DFT results

(100) orthorhombic Au3Ag2In surface (Pmmn), film 7.2 angstroms in thickness by DFT (r2SCAN) -> work function Φ 4.70 eV
(001) orthorhombic BaInSb surface (Pnma), film 9.9 angstroms in thickness by DFT (r2SCAN) (remark: doubtful) -> work function Φ 3.53 eV